Within DFT-r2SCAN, a Ga atom (neighbours O at 1.83, 1.86, 1.88 and 1.89 Å; nearest metal Ga at 3.10 Å; 2.83 Å from the defect) at interstitial H (charge 0; as H on metal; nearest metals Zn at 1.8 Å, Ga at 2.5 Å, Ga at 2.6 Å, Ga at 2.8 Å and Zn at 2.9 Å) in amorphous InGaZnO4 (a-InGaZnO4) (remark: a learned potential made the glass; the structure isn't a minimum in HSE06; this form is never the stable one in HSE06) is found to have a Ns↑ − Ns↓ in the atom's PAW sphere of -0.001 electrons, a spin-up minus spin-down p occupancy of the atom's PAW sphere of -0.002 electrons and a d-orbital spin population in the atom's PAW sphere of 0.000 electrons.